Bi2Sb4Se4Te5 (Cm, #8) by r²SCAN+D3(BJ) (remark: doubtful: the gap is so narrow that the bands may be inverted) -> hole mass (harmonic mean over directions) 0.239 m_e
Ga2AlB2P5 (Cm, #8) by r2SCAN -> hole mass (harmonic mean over directions) 0.285 m_e, median energy of the optical transitions 5.237 eV, energy of mixing from Ga2Al3P5 and Ga2B3P5 in the Cm structure 55.02 meV/atom